AuInMg2S4 [I-42m, No. 121] by r2SCAN meta-GGA → cell volume per atom 23.4 A^3/atom
MoO6Zr2 [P-1, No. 2] by HSE06 hybrid DFT → calculated band-gap energy 1.77 eV